Simulation summary

* gaseous GaC8H20NO in the saturated vapor over solid Ga2(C6H14NO)2(Me)4 (C6H14NO has SMILES CC(C)N([O-])C(C)C), molecular crystal, space group P-1, 1 formula unit per primitive cell, hypothetical packing copied from the Al analogue: PBE0-D4//rev-vdW-DF2 (remark: the same calculation in rev-vdW-DF2 missed its lab check on differences between like compounds; melting and decomposition are ignored; this method overstates metal-organics' vapor pressures, on average over tenfold) vapour-phase mole fraction at the temperature where the vapour pressure reaches 1 Torr 0.0013
* (Be, Hf)-codoped w-GaN with Be on 8.33% and Hf on 8.33% of cation sites, zero pressure, single Ga40Be4Hf4N48 SQS realization, uniform (no nucleation or domain walls) switching through the layered hexagonal structure: HSE06 on r²SCAN+rVV10 geometries (remark: not checked against measurements) ΔE_sw (switching barrier) 363.8 meV per formula unit
* amorphous Ga-Zn oxide (Ga:Zn = 1:2), O atom (bonded to 2 Ga and 1 Zn at 1.85 to 1.90 Å), defect-free, quenched sample 4: HSE06 on r²SCAN geometries (remark: such values missed their lab check; a learned potential made the glass) ¹⁷O quadrupole coupling constant (C_Q) 5.88 MHz
* zinc-blende CdTe (space group F-43m), Cr on Cd's site, net spin 3 μB at charge +1 and 4 μB at charge 0: HSE06 (remark: such energies were too low in their lab check) vertical emission energy for radiative capture of an electron by the defect in charge state +1 1.25 eV, vertical valence-band-to-defect transition energy, initial charge +1 0.27 eV
* polar orthorhombic (Pca21) Hf0.5Zr0.5O2 with La on 12.5% of the cation sites and Mo on 6.25% of the cation sites, stress-free, one quasi-random Hf13Zr13La4Mo2O64 cell, lowest unconstrained path found for polarization reversal in 32 formula units: r²SCAN+rVV10 V_TS per cation 35.45 Å^3, calculated bandgap energy (at the transition state) 2.20 eV
* incoming H atom adsorbed on Rh(211) with 11.2 H per nm² already on the surface, surface cell area 1.78 nm²: RPBE//rev-vdW-DF2 (remark: the same calculation in rev-vdW-DF2 missed its lab check on clean surfaces; the clean surface's cell may differ in width) weakening of adsorption relative to the clean surface (positive if weaker) 0.15 eV
* Au (gold) (space group Fm-3m), K solute: RPBE on r²SCAN geometries (remark: the same calculation in r2SCAN missed its lab check on differences between solutes) equilibrium E_a for diffusion via vacancies, from the ground-state site 0.34 eV
* additional germanium atom in the amorphous Si2N2O matrix, total charge 0, sample mean over the set of cells: r²SCAN+rVV10 on r²SCAN geometries (remark: not checked against measurements; a learned potential made the glass; a lower path may be missing; the guest binds to a flaw of the glass in some cells) migration barrier over 10 Å from the lowest-energy site 3.49 eV
* atomic Cl adsorbed on Si-terminated NiSi2(111) precovered with 13.0 Si per nm², 1.15 nm² cell: optB88-vdW//rev-vdW-DF2 (remark: the same calculation in rev-vdW-DF2 missed its lab check on clean surfaces) adsorbate binding energy (negative = attractive) -3.62 eV, weakening of adsorption relative to the clean surface (positive if weaker) -0.06 eV
* non-crystalline In–Ga–Zn oxide with [In]:[Ga]:[Zn] = 2:1:2, O atom (neighbours Ga at 1.88 Å (which has 4 O), Zn at 1.92 Å (3 O), In at 2.06 Å (4 O); 2.83 Å from the defect) at an O vacancy (charge +2; the missing O was bonded to 2 In and 1 Zn; nearest metals In at 2.2 Å, In at 2.3 Å, Zn at 2.5 Å, Zn at 2.9 Å and Ga at 3.5 Å): LAK on r²SCAN geometries (remark: such values missed their lab check; a learned potential made the glass) ¹⁷O quadrupole coupling constant (C_Q) 5.60 MHz, EFG asymmetry parameter η 0.38
* MgO (magnesium oxide), Al–Ti defect pair (Al(Mg)–Ti(Mg)), charge 0, spin 3/2, about C2v symmetry, nucleus: Mg with 6 O at 2.09 to 2.33 Å, 2.95 Å from the atom with the most spin, mean of 2 alike: DD-PBE0 on HSE06 geometries (remark: the isotropic part lacks core polarization) ²⁵Mg Fermi contact term a_iso -1.29 MHz, ²⁵Mg axial hyperfine parameter b (A∥ = a + 2b) -0.28 MHz
* RuCl4(ads) → RuCl3(ads) + Cl(ads) on Al-terminated RuAl(100), CH3CH(CH2)CH3-precovered at 2.8 nm⁻², surface cell area 1.07 nm²: rev-vdW-DF2 (remark: this method missed its lab check on clean surfaces' barriers) TS energy vs. gas-phase reactant -5.11 eV, change in transition-state energy from the clean surface, with both energies relative to the gas 1.20 eV
* hydroxylated α-cristobalite SiO2(101) (single silanols, 4.9 OH/nm²), reaction Sn-O-H* + LaCp3 → Sn-O-La(C5H5)2* + CpH (next cycle's ligand exchange; following O-H* + SnCl4 → O-SnCl3* + HCl and then O-SnCl3* + H2O → O-SnCl2(OH)* + HCl and then O-SnCl2(OH)* + H2O → O-SnCl(OH)2* + HCl and then O-SnCl(OH)2* + H2O → O-Sn(OH)3* + HCl; the grafted Sn is bonded to one O and one OH of the surface), 1.63 nm² supercell: transition-state theory on rev-vdW-DF2//r²SCAN+rVV10 (remark: r2SCAN+rVV10 missed its lab check on barriers; the products lie above the transition state; the starting surface has a lower form) log10 of the first-order rate constant in s⁻¹ for barrier crossing from the adsorbed state at 100 °C 4.8, log10 of the first-order rate constant in s⁻¹ for barrier crossing from the adsorbed state at 200 °C 6.4, log10 of the first-order rate constant in s⁻¹ for barrier crossing from the adsorbed state at 300 °C 7.5, log10 of the first-order rate constant in s⁻¹ for barrier crossing from the adsorbed state at 400 °C 8.2
* antipolar orthorhombic (Pbca) Hf0.5Zr0.5O2 with Sc on 12.5% of the cation sites and Mo on 6.25% of the cation sites, stress-free, one quasi-random Hf13Zr13Sc4Mo2O64 cell: LDA (remark: not checked against measurements) calculated bandgap energy (counting any defect levels) 1.75 eV
* otherwise clean Ge(001)-2×1, reaction SiH2CH3* → SiH(CH3)* + H* (decomposition of an adsorbed fragment; the group's H moves to a surface Ge atom that is two bonds from its site, and its Si atom bonds to a surface Ge atom that is two bonds from its site) at the two atoms of one dimer (Ge-SiH2CH3 and Ge-H), 2.56 nm² cell: r²SCAN+rVV10 (remark: not checked against measurements) reaction energy ΔE 0.09 eV, ΔE to the best-site product found -0.23 eV
* polar o-Hf0.5Zr0.5O2 with 3.12% of the cations replaced by Be and 1.56% of the O sites left vacant as compensation, polar-phase (001) in-plane lattice, ε_∥ = +2%, this phase in its lowest-energy epitaxial orientation, single quasirandom Zr16Hf15BeO63 supercell: r²SCAN+rVV10 effective coordination number of beryllium 3.0, mean bond distance of Be to its bonded neighbours 1.564 Å, effective coordination number of hafnium 6.6, mean bond distance of Hf to its bonded neighbours 2.133 Å, effective coordination number of zirconium 6.5, mean bond distance of Zr to its bonded neighbours 2.149 Å
* B-tantalum pentoxide, As at the O position, 8f site, 2-fold Ta coordination, ⟨d⟩ = 1.92 Å: r²SCAN with HSE06 band edges (remark: a further charge may be stable; this method missed its lab check) most positive thermodynamically stable charge state 7 e
* 4H-silicon carbide (space group P6_3mc), Sc at the Si position adjacent to vanadium at the Si position, 4H polytype, charge +1, spin 1/2, on the quasi-cubic site of Si and the quasi-cubic site of Si, about C1 symmetry, nucleus: C with 4 Si at 1.88 to 1.90 Å, 2.81 Å from the atom with the most spin, the higher in isotropic coupling's size of 2 such: r²SCAN on HSE06 geometries N↑ − N↓ in the atom's Voronoi cell 0.076 electrons
* V_O near the m-HfO2(001)/a-SiO2 interface, 2.2 Å into the amorphous SiO2 from interface 1, total charge 0, reaction: among the atoms of Si-Si + NH3, a step that breaks Si-Si and N-H and forms Hf-O, Hf-N, Hf-O, Si-O and Si-H: r²SCAN+rVV10 (remark: one path at one site in one model; not checked against measurements) energy of the initial state with respect to the neutral site plus free NH3 -0.69 eV, E_FS − E(site⁰) − E(NH3, gas) -3.00 eV
* Mo(110), with half a layer of O in threefold hollows (2×1), reaction MoO2Cl2 → MoO2Cl* + Cl* (dissociative adsorption), 1.12 nm² cell: r²SCAN+rVV10 (remark: this method missed its lab check on barriers; a lower path may exist; its electronic state is in doubt; other bonds change too; the path was followed in a higher electronic state) transition state energy with respect to the isolated reactants -2.30 eV, ΔE‡_rev 0.46 eV
* the aqueous cleavage of the Ge-Si bond of Ge(SiH3)(OH)2-SiH3 (a cluster model of SiGe) by water, 2 further explicit waters, in pure water, direct path with no adduct: r²SCAN-D4/SMD//B3LYP-D4 (remark: this method missed its lab check; the change with temperature is unreliable; ωB97M-V's barriers for Ge and SiGe are far above those from measured etch rates) log₁₀(k_TST/s⁻¹) per bond (pure H₂O, 80 °C) -11.6, log₁₀(k_TST/s⁻¹) per bond (pure H₂O, 160 °C) -8.6
* isolated Cr adatom on Ta(110): transition-state theory on RPBE with r²SCAN+rVV10's prefactor (remark: the same calculation in r2SCAN+rVV10 missed its lab check on barriers) per-path rate constant for hopping in the lowest-barrier direction at 25 °C 2.4e+07 s⁻¹, per-path rate constant for hopping in the lowest-barrier direction at 100 °C 2.3e+08 s⁻¹, per-path rate constant for hopping in the lowest-barrier direction at 250 °C 3e+09 s⁻¹, per-path rate constant for hopping in the lowest-barrier direction at 400 °C 1.3e+10 s⁻¹
* BiSbTe3 (space group P2/m), Ga at the Sb position, ordered phase of the alloy: r²SCAN+rVV10 with HSE06 band edges (remark: a further charge may be stable; a charge may not be stable; this method missed its lab check) most positive thermodynamically stable charge state 0.00 e
* interstitial H near the interface of amorphous Al2O3 on amorphous Si3N4, 4.6 Å into the amorphous Al2O3 from interface 1, bonded to 1 O at charge +1, bonded to 1 Al at charge -1: r2SCAN (remark: one site in one model; shallow levels aren't counted; its depth differs with its charge) equilibrium charge state for E_F = E_VBM of a-Si3N4 1 e, equilibrium defect charge in the n-type limit, E_F = E_C of amorphous Si3N4 -1 e
* In-Ga-O in the amorphous phase (In:Ga at. ratio 2:1), O atom (bonded to 3 In and 1 Ga; 3.55 Å from the defect) at interstitial H (charge -1; as a hydroxyl; nearest metals Ga at 2.4 Å, In at 2.6 Å, Ga at 2.8 Å, In at 3.0 Å and In at 3.1 Å): r2SCAN (remark: such values missed their lab check; a learned potential made the glass; metals trap two of the electrons, and in HSE06 such forms are almost never as stable as charge +1) ¹⁷O quadrupole coupling constant (C_Q) -2.12 MHz, EFG asymmetry parameter η 0.35
* In-Ga-O in the amorphous phase (In:Ga at. ratio 1:5), Ga atom (bonded to 4 O; 2.33 Å from the defect) at interstitial H (charge +1; as a hydroxyl; nearest metals Ga at 2.3 Å, Ga at 2.5 Å, Ga at 2.6 Å, Ga at 3.0 Å and Ga at 3.2 Å): r2SCAN (remark: such values missed their lab check; a learned potential made the glass) ⁷¹Ga NMR quadrupolar coupling parameter C_Q -15.9 MHz, EFG asymmetry parameter η 0.53
* c-indium oxide, W–vacancy defect pair (W(In)–V(In)), charge +1, spin 1/2, on the In site with 6 O at a mean 2.18 Å and the In site with 6 O at a mean 2.19 Å, about C1 symmetry, nucleus: O with 4 In at 2.16 to 2.22 Å, 2.66 Å from the atom with the most spin: r²SCAN on HSE06 geometries (remark: this charge is never the stable one; the sign means little, as η is near 1) nuclear quadrupole coupling constant of ¹⁷O -1.53 MHz
* clean Si(001)-2×1 with the top atomic layer made of P, neutral In atom on Si's site, 2.36 nm² supercell: r²SCAN+rVV10 (remark: this method missed its lab check) E_seg from layer 9 to layer 2, negative if favourable -1.28 eV, E_seg from layer 9 to layer 3 between dimer rows, negative if favourable -0.86 eV, segregation energy, ninth to fourth atomic layer between the dimer rows, negative values favorable -0.58 eV, E(layer 4, under a dimer row) − E(layer 9), negative if favorable 0.27 eV, E_seg (9th → 6th atomic layer), negative when favorable -0.07 eV
* monoclinic hafnium oxide (space group P2_1/c), La–W defect pair (La(Hf)–W(Hf)), charge 0, spin 1/2, about C1 symmetry, nucleus: W with 7 O at 1.92 to 2.23 Å, part of the defect and with the most spin: r²SCAN on HSE06 geometries (remark: transition-metal guests' couplings missed their lab check; the orbital term is left out, and may be large; the isotropic part lacks core polarization; in a test radical the isotropic part was over 25% off the all-electron value) anisotropic ¹⁸³W hyperfine coupling constant b (A∥ = a + 2b) 29.7 MHz
* In-Zn-O in the amorphous phase (In:Zn at. ratio 2:1), Zn atom (bonded to 5 O; to 4 O without the defect; 3.22 Å from the defect) at an O vacancy holding one H (charge -1; as H on metal; the missing O was bonded to 3 In; nearest metals In at 1.8 Å, In at 2.0 Å, In at 3.0 Å, In at 3.5 Å and Zn at 3.5 Å): LAK on r²SCAN geometries (remark: such values missed their lab check; a learned potential made the glass; it may ionize in a larger cell; metals trap two of the electrons, and in HSE06 such forms are almost never as stable as charge +1; includes a lasting rearrangement of the glass) ⁶⁷Zn quadrupolar coupling constant C_Q -18.1 MHz
* β-Si3N4(0001) with 6.0 F and 6.0 NH per nm², etch step (*N)2SiF2 + H2O(g) → (*N)SiF2(OH) + *NH (H2O breaking the Si-N back bond; once the site has reacted with 1 HF; the site also has a dative bond to *NH2), 1.50 nm² cell: transition-state theory on r²SCAN+rVV10 (remark: this method missed its lab check on barriers; a higher saddle may lie on the way; a lower path may exist) log10 of the rate of passage through the TS in s⁻¹ per free site from the gas-phase reactant at 1 Torr and 25 °C -10.4, log10 of the rate of passage through the TS in s⁻¹ per free site from the gas-phase reactant at 1 Torr and 250 °C -5.4, log10 of the rate of passage through the TS in s⁻¹ per free site from the gas-phase reactant at 1 Torr and 600 °C -2.7, base-10 logarithm of the first-order rate constant in s⁻¹ for reaction of the adsorbed reactant at 25 °C -7.1, base-10 logarithm of the first-order rate constant in s⁻¹ for reaction of the adsorbed reactant at 250 °C 0.4, base-10 logarithm of the first-order rate constant in s⁻¹ for reaction of the adsorbed reactant at 600 °C 4.4
* InN (indium nitride) (space group P6_3mc), hexagonal wurtzite, tensile loading parallel to [10-10], cell otherwise free to deform: RPBE (remark: the same calculation in r2SCAN missed its lab check) theoretical tensile strength, taken at the first true-stress peak 21.3 GPa